DFT results

crystal  space group  system  theory  remark  formation energy with Fermi level in mid gap [eV]
cesium praseodymium promethium sulfide Cs3Pr2PmS6  No. 12  Pr_Cs, Wyck. 2a, frac. coords. 0 0 0, most defect-favoring growth limit  r2SCAN+rVV10 with HSE06 band edges  further charges may be stable  -0.10